Computed values

formula, symmetry, case, functional, N(E) within ~0.2 eV of E_F [states/eV per atom], strain energy [meV/atom], direction-averaged in-plane stress σ_ip (positive for tension) [GPa]
NiAg2CuIn2, "P3m1, trigonal", ε_biax = -3% in the (0001) plane, DFT (PBEsol), 0.293, 20.80, -7.044